ordered Sr0.5Ca0.5O (P4/mmm), at 6 GPa; HSE; calculated energy band gap: 4.90 eV
Zn2AlIn3O8 (R-3m); DD-r2SCANH; calculated energy band gap: 4.46 eV
SrPdF6 (R-3m); r²SCAN; calculated energy band gap: 2.47 eV
CuAgN2C2O2 (C2/m); HSE06+D3; calculated energy band gap: 3.21 eV
InAl2P2N (Imm2); PBEsol+D3(BJ); calculated energy band gap: 0.85 eV
Al4GeSiO10 (Amm2); PBE0+SOC; calculated energy band gap: 7.16 eV
Sn5S2Te3 (C2/m), on the lattice of Ge5S2Te3; TPSS; calculated energy band gap: 0.00 eV
MgIn2SeS3 (P1), +1.2% uniaxial strain along [100]; r2SCAN0+SOC; calculated energy band gap: 3.63 eV
L12 VIr3, -1.5% uniaxial strain along [001]; MGGAC; calculated energy band gap: 0.00 eV
ordered Hf0.25Ti0.75C (Cmmm), on the lattice of NbTi3C4; r²SCAN; calculated energy band gap: 0.00 eV
SrZnCu2As2 (P-3m1); HSE; calculated energy band gap: 0.00 eV
Cd3Zn3S2Se4 (P3m1), +1.6% uniaxial strain along [1-100], other dimensions held; M06-SX; calculated energy band gap: 1.82 eV
Sr2HfTe4 (Pbam); HSE; calculated energy band gap: 1.07 eV
Al2BAs3 (P3m1), +1% biaxial strain in the (0001) plane; PBEsol+D3; calculated energy band gap: 0.37 eV
MgTiRhGa (F-43m); HSE; calculated energy band gap: 1.14 eV
InGaSb2O8 (P-1); AM05; calculated energy band gap: 0.92 eV
HfZrInN (P-3m1); WC; calculated energy band gap: 0.00 eV
BaPdZnAs2 (I-4m2); HISS+SOC; calculated energy band gap: 0.00 eV
CeSnO4 (P4/mmm), -4.5% biaxial strain in the (001) plane; GGA-PBEsol; calculated energy band gap: 0.92 eV
Na2CdSnS3Se (Cm); evGW0@r2SCAN; calculated energy band gap: 3.04 eV
TiSi4C5 (I-4), +2.4% biaxial strain in the (001) plane; HSE; calculated energy band gap: 2.79 eV
ErSF (P4/nmm); GGA-PBEsol (remark: not the ground state); calculated energy band gap: 0.00 eV
Ta2SiP (P4mm); HSE; calculated energy band gap: 0.00 eV
SrHfNbVO8 (Cm); HSE; calculated energy band gap: 4.99 eV
SnSiGe2 (P3m1), at 1.5 GPa; PBEsol+SOC; calculated energy band gap: 0.00 eV
ordered Sc0.5Al0.5N (P-4m2), -2% biaxial strain in the (001) plane; evGW0@r2SCAN (remark: doubtful: the pseudopotential, basis or grid may have caused an error); calculated energy band gap: 3.68 eV
Ga2Al3P3As2 (Imm2), at 2 GPa; MGGAC; calculated energy band gap: 2.20 eV
Ca2Co3Au (R-3m), -2% biaxial strain in the (10-10) plane; HISS; calculated energy band gap: 0.00 eV
Rb2Li2ZnCdSe4 (C222), on the lattice of Rb2Li2MgZnSe4; DD-PBE0; calculated energy band gap: 3.17 eV
K3Na3Sb2AsH3 (R3); r2SCAN+D3(BJ)-ATM; calculated energy band gap: 1.27 eV
In2Ga2AsSb3 (Pmm2), +1% biaxial strain in the (100) plane; HSE; calculated energy band gap: 0.00 eV
ZrZnCu4 (F-43m); AM05; calculated energy band gap: 0.00 eV